We ran DFT-HSE06 on a Cl–Zn defect pair (Cl_{O}–Zn_{Al}) in alpha-alumina (charge +1, spin 1/2, about C1 symmetry, nucleus: O with 4 Al at 1.88 to 2.05 Å, 2.39 Å from the atom with the most spin) and found that its ¹⁷O HFC principal value Aii (lowest in magnitude) is 2.31 MHz, its ¹⁷O A-tensor eigenvalue of intermediate magnitude is 2.46 MHz, its oxygen-17 hyperfine interaction tensor eigenvalue farthest from zero is -91.2 MHz and its A_iso^core(¹⁷O) is 26.0 MHz.
We ran DFT-HSE06 on Si on Hf's site next to W on Hf's site in monoclinic HfO2 (P21/c) (charge -2, spin 1, about C1 symmetry, nucleus: O with 3 Hf at 2.04 to 2.15 Å, 2.76 Å from the atom with the most spin) (remark: may be spin-contaminated) and found that its ¹⁷O HFC principal value Aii (lowest in magnitude) is -16.1 MHz, its ¹⁷O A-tensor eigenvalue of intermediate magnitude is -17.0 MHz, its oxygen-17 hyperfine interaction tensor eigenvalue farthest from zero is -24.1 MHz and its A_iso^core(¹⁷O) is 1.56 MHz.
When substitutional Be on the Zr site (Be_{Zr}) in monoclinic zirconia (P2₁/c, monoclinic) (charge -1, spin 1/2, about C1 symmetry, nucleus: O with 3 Zr at 2.12 to 2.27 Å and 1 O at 2.19 Å, with the most spin) is calculated with DFT-HSE06 (remark: this charge is never the stable one), the ¹⁷O HFC principal value Aii (lowest in magnitude) is 64.1 MHz, the ¹⁷O A-tensor eigenvalue of intermediate magnitude is 64.5 MHz, the oxygen-17 hyperfine interaction tensor eigenvalue farthest from zero is -244 MHz and the A_iso^core(¹⁷O) is 88.6 MHz.
We ran DFT-HSE06 on a Li–H defect pair (Li_{Ga}–Hᵢ) in beta-gallium oxide (charge +1, spin 1, on the Ga site with 4 O at a mean 1.84 Å, about Cs symmetry, nucleus: O with 3 Ga at 1.85 to 2.01 Å, 2.44 Å from the atom with the most spin, mean of 2 alike) and found that its ¹⁷O HFC principal value Aii (lowest in magnitude) is -6.48 MHz, its ¹⁷O A-tensor eigenvalue of intermediate magnitude is -6.60 MHz, its oxygen-17 hyperfine interaction tensor eigenvalue farthest from zero is -48.6 MHz and its A_iso^core(¹⁷O) is 11.9 MHz.